Calculated properties

When Hf2V3P2 [C2/m] is calculated with r²SCAN, the elastic tensor component C$_{11}$ is 280 GPa, the elastic tensor component C$_{12}$ is 119 GPa, the elastic tensor component C$_{13}$ is 112 GPa, the elastic tensor component C$_{22}$ is 300 GPa, the elastic tensor component C$_{23}$ is 134 GPa and the elastic tensor component C$_{33}$ is 301 GPa.
We ran r2SCAN+rVV10 on HgCd$_{3}$Te$_{4}$ [P$\bar{4}$3m, #215] and found that its average Hg Bader charge is 0.19 e, its average Cd Bader charge is 0.60 e and its average Te Bader charge is -0.50 e.
When Mg$_{2}$FeO$_{2}$(BO$_{3}$) ludwigite is calculated with r2SCAN+U, the hole effective mass along [001] is 0.70 m_0 and the m$_{h}$* along a is 22 m_0.
When Au$_{6}$Zn$_{8}$Sn [R$\bar{3}$, #148] is calculated with r²SCAN, the number of electrons in occupied 5p states per Sn atom is 3.4 and the centroid of the occupied Sn 5p PDOS (E$_{F}$ = 0) is -3.84 eV.
When Ca6P2NCl3 [C2/m] is calculated with r²SCAN, the calculated min. direct gap is 2.14 eV.
We ran r²SCAN on the Mössbauer signal from 99Ru nuclei in SnRuIrO$_{6}$ [P4$_{2}$nm, #102] and found that its δ$_{IS}$ (Ru, rel. to Ru metal) is -0.26 mm/s, its Ru quadrupole coupling constant is 1.16 mm/s, its V$_{zz}$ at the Ru nucleus is 15.0 ×10²¹ V/m² and its asymmetry parameter η of the Ru EFG tensor is 0.06.
When Y$_{3}$Pd$_{2}$Sn$_{3}$ [P$\bar{6}$2m, #189] is calculated with r²SCAN, the Y 4d contribution to N(E$_{F}$) in states per eV per Y atom is 0.55, the Pd 4d contribution to N(E$_{F}$) in states per eV per Pd atom is 0.13, the Sn 5s contribution to N(E$_{F}$) in states per eV per Sn atom is 0.049 and the Sn 5p contribution to N(E$_{F}$) in states per eV per Sn atom is 0.38.
When Fe6Ge2Si [P-62m] is calculated with r²SCAN, the reflectivity (450 nm) is 52 %, the reflectivity (550 nm) is 60 %, the reflectivity (633 nm) is 62 % and the reflectivity (650 nm) is 62 %.